DFT results

crystal  system  theory  remark  stable charge state at the a-InGaZnO4 VBM [e]  defect charge state with the Fermi level at the conduction band edge of amorphous InGaZnO4 [e]
single oxygen vacancy with 2 extra H near the amorphous SiO2/amorphous InGaZnO4 heterointerface (model 2)  5.7 Å into the amorphous SiO2 from interface 2  TASK  one site in one model; shallow levels aren't counted; the passivant doesn't stay bonded at the defect; includes a wider rearrangement of the stack  4  0.00
an O vacancy with added N near the interface of amorphous Al2O3 on amorphous InGaZnO4  5.1 Å into the amorphous Al2O3 from interface 2  r2SCAN meta-GGA  one site in one model; shallow levels aren't counted; includes a wider rearrangement of the stack  4  0.00